Calculated properties

Crystal	Symmetry	Case	Method	Remark	Result
bare (110)-oriented rutile SnO2 surface	-	etch step ClF3(g) → ClF2 (on 1 O) + F (on 1 Sn) (ClF3 breaking its Cl-F bond), in-plane cell area of 1.29 nm²	rev-vdW-DF2//r2SCAN+rVV10	not checked against measurements; sensitive to the slab's thickness	adsorption energy before reaction (negative if bound) -0.87 eV; reaction energy (from the separated reactants to the product) -2.09 eV
InN(0001) with co-adsorbed H on surrounding sites	-	reaction AlCl3(g) + NH2* → NH(AlCl2)* + HCl(g) (exchange with a surface group; the two bonds swap partners) at a surface In atom, three-quarters of the surface atoms H-terminated, an adjacent In among them, A = 1.30 nm² per cell	r2SCAN+rVV10	other bonds change too; the saddle covers only a later part of the step; the saddle may be that of another motion; the surface rearranged as it relaxed	zero-point correction to the activation barrier (from an intermediate) -0.18 eV; zero-point correction to the transition-state energy (relative to the separated reactants) -0.13 eV
amorphous In-Ga-Zn oxide (In:Ga:Zn = 1:4:1)	-	Ga atom (with a share of the trapped electrons; neighbours O at 1.85, 1.90 and 2.00 Å; nearest metal In at 2.61 Å; 2.61 Å from the defect) at interstitial H (charge -1; as a hydroxyl; nearest metals Ga at 2.3 Å, Ga at 2.4 Å, Ga at 2.6 Å, Ga at 2.7 Å and Ga at 2.8 Å)	r2SCAN	such values missed their lab check; a learned potential made the glass; metals trap two of the electrons, and in HSE06 such forms are almost never as stable as charge +1; includes a lasting rearrangement of the glass	quadrupole coupling C_Q of ⁷¹Ga 19.6 MHz; field-gradient asymmetry η 0.66
gaseous SiCl2(NH2)2	-	name: diaminodichlorosilane	G0W0@ωB97X-D3(BJ)//ωB97X-D3(BJ)	-	binding energy of occupied level 7 (counted from the highest, with levels of like energy grouped) 14.7 eV; binding energy of occupied level 8 (counted from the highest, with levels of like energy grouped) 15.2 eV; binding energy of occupied level 9 (counted from the highest, with levels of like energy grouped) 17.5 eV; binding energy of occupied level 10 (counted from the highest, with levels of like energy grouped) 18.3 eV
amorphous In-Ga oxide (In:Ga = 1:1)	-	O atom (bonded to 3 In and 1 Ga; 3.32 Å from the defect) at an O vacancy with one H 2.1 Å away (charge -1; as H on metal; the missing O was bonded to 1 In and 2 Ga; the metals nearest to the vacant site are Ga at 1.4 Å, In at 1.7 Å, Ga at 2.5 Å, Ga at 3.4 Å and Ga at 3.4 Å)	r2SCAN	not checked against measurements; a learned potential made the glass; the structure isn't a minimum in HSE06; metals trap two of the electrons, and in HSE06 such forms are almost never as stable as charge +1; without the cell's charged background, about 0.2 eV higher per unit of positive charge; with the core hole its sign may differ	initial-state O 1s binding-energy shift (relative to its element's mean in the defect-free film) -0.02 eV; initial-state O 1s binding-energy shift (relative to the same atom without the defect) -0.39 eV
cubic rocksalt (B1) GaN with 4.17% chromium substitution on the cation sublattice	-	zero stress, one Ga46Cr2N48 special quasirandom structure (SQS)	HSE06 on r2SCAN+rVV10 geometries	not checked against measurements	highest filled level relative to the wurtzite phase's (aligned at the anions) -1.19 eV; lowest empty level relative to the wurtzite phase's (aligned at the anions) -1.10 eV
MFM capacitor at V = 0 (film: Pca21 Hf0.5Zr0.5O2 (001), both electrodes: W (110))	-	8 cation planes thick, ordered alloy, bcc W strained to fit the film, single domain, polarization counted from cubic fluorite, with Ga in place of all the outermost cations and 1/2 O removed for each outermost cation at its top interface, polarized toward the top interface, planes counted from the interface that the polarization points away from	r2SCAN+rVV10	not checked against measurements; an interface reacted	out-of-plane polar cation-anion offset in cation plane 2 0.29 Å; out-of-plane polar cation-anion offset in cation plane 3 0.30 Å; out-of-plane polar cation-anion offset in cation plane 4 0.30 Å; out-of-plane polar cation-anion offset in cation plane 5 0.30 Å; out-of-plane polar cation-anion offset in cation plane 6 0.30 Å; out-of-plane polar cation-anion offset in cation plane 7 0.30 Å
YAl3N4	Cm	point defect Pt_{Y}, alloy with ordered site occupancies	DD-RSH-CAM	spin-orbit coupling matters here, and is left out; less sure for a partly filled d or f shell; a charge may not be stable; the carriers may be the host's own	transition level above valence band (+3/+2) 0.12 eV; transition level below conduction band (+3/+2) 4.14 eV